zinc-blende GaP [F-43m], Cd on Ga's site next to Mg on Ga's site, charge -1, spin 1/2, about Cs symmetry, nucleus: P with 2 Ga at 2.30 to 2.31 Å, 1 Mg at 2.49 Å and 1 Cd at 2.52 Å, with the most spin by PBEsol on HSE06 geometries (remark: the isotropic part lacks core polarization; in a test radical the isotropic part was over 25% off the all-electron value) → isotropic ³¹P hyperfine coupling a 45.5 MHz, axial ³¹P hyperfine coupling b (A∥ = a + 2b) 79.3 MHz